Calculated properties

Task: estimate the r2SCAN+rVV10 result for RuAl(110)/cubic CdSe(110).
Answer: shortest interatomic distance across the interface 2.50 Å and interface dipole 0.34 eV

Q: What does r2SCAN+rVV10 give for Rh(110)/SiC(110) (F-43m)?
A: The shortest interatomic distance across the interface is 2.06 Å and the interface dipole is -0.86 eV.

Q: What does r2SCAN+rVV10 give for NiAl(111)/Pt2Ge3(100)?
A: The separation work is 3.54 J m-2, the shortest interatomic distance across the interface is 2.37 Å and the Φ(NiAl) − Φ(Pt2Ge3) is -0.16 eV.

Q: What does r2SCAN with HSE06 band edges give for Ca2N on Cd2SeTe(001) (remark: this method failed its lab check)?
A: The n-type barrier height is 0.02 eV and the p-type barrier height is 1.08 eV.

Q: What does r2SCAN+rVV10 give for Cr(110) on a TiC(001) (rock salt type) substrate?
A: The ideal work of separation (W_sep) is 3.47 J m-2, the Wad (capped at 2γ_metal) is 3.47 J m-2, the contact angle is 84 ° and the interlayer distance at the interface is 1.61 Å.

Q: What does r2SCAN meta-GGA give for an IrO2/6H-SiC(000-1) stack?
A: The interfacial energy γ is -2.69 J m-2.

Q: What does r2SCAN meta-GGA give for an Au3Cu/In2AsP(001) stack?
A: The interfacial energy γ is 0.51 J m-2.

Task: estimate the r2SCAN+rVV10 with HSE06 band edges result for the cubic CdSe(100)/AlSb(100) interface, coincidence cell 2 (remark: this method missed its lab check).
Answer: Ec(CdSe) - Ec(AlSb) -0.95 eV